Simulation summary

In experiments on ZnTe (cubic ZnS type, F-43m), the bulk modulus is 51 GPa (mean cation polyhedral modulus, equals crystal's by symmetry). With r2SCAN, we obtain for zinc telluride (R3m, rhombohedral) a compression modulus of 50 GPa.
With PET-OMat-S (machine-learned potential), we obtain for Al<sub>4</sub>MgRh<sub>5</sub> (P4/mmm, tetragonal) a compression modulus of 168 GPa.